With LAK, we obtain for germanium a Poisson's ratio (Voigt–Reuss–Hill average) of 0.173, an empirically estimated Vickers hardness of 7.965 GPa, an isotropic aggregate V_P of 5.187 km/s, a transverse sound velocity v_t of the polycrystalline aggregate of 3.260 km/s and a θ_D from elastic constants of 368.9 K. As measured, Ge (Fd-3m) has a Poisson's ratio of 0.27 (298 K), a microindentation hardness of 800 kgf/mm² (single crystal), a longitudinal speed of sound of 5400 m/s, a transverse speed of sound of 3.1 km/s (293 K) and a Debye temperature of 374 K. Calculations on tetragonal strontium hafnium tin oxide Sr2HfSnO6 [P4/m] with SevenNet-l3i5 (machine-learned potential) yield a volume per atom of 13.9 Å³ per atom. With SevenNet-l3i5 (machine-learned potential), we obtain for ZnCdSn2O6 [Cm] (-2.25% uniaxial strain along [001], other dimensions held) an elastic strain energy of 1.263 meV atom⁻¹ and an applied uniaxial stress (σ > 0 for tension) of -1.371 GPa. With r2SCAN meta-GGA, we obtain for a sheet of NbMoS4 (-0.75% uniaxial strain in its plane, at right angles to a shortest lattice vector) a calculated E_gap of 0.00 eV. Calculations on orthorhombic intermetallic TiTa [Pmmn] with revPBE yield a density of states N(E) averaged over approximately E_F ± 0.4 eV of 1.247 states/eV per atom. With DFT (PBEsol), we obtain for trigonal indium gallium aluminum nitride InGa4AlN6 [P3m1] a volume per atom of 11.9 Å³ per atom. With DFT (PBE), we obtain for trigonal ordered Ge0.25Si0.75O2 [P321] (remark: doubtful: it includes the strain energy of another functional's geometry) an energy difference ΔE with respect to the P3 ordered configuration of 0.083 meV atom⁻¹. With DFT (PBE), we obtain for In3GaN4 [P3m1] (+1.6% uniaxial strain along [0001]) an elastic strain energy of 2.372 meV atom⁻¹ and an applied uniaxial stress (σ > 0 for tension) of 3.299 GPa. Calculations on monoclinic bismuth titanium tungsten oxide Bi2TiWO8 [C2] (uniaxial strain ∥ [010]: +2.4%) with r2SCAN meta-GGA yield a calculated E_gap of 2.46 eV. Calculations on orthorhombic ordered TaSi0.75Ge0.25 [Cmmm] with DFT (PBE) yield a volume per atom of 16.2 Å³ per atom. With PET-OMAD-S (machine-learned potential), we obtain for orthorhombic Nb3CB2 [Amm2] an enthalpy of formation of -0.39 eV/atom. Calculations on cubic Al3BN4 [P-43m] ((001) plane strained biaxially by +1.2%) with r2SCAN meta-GGA yield a calculated E_gap of 3.85 eV.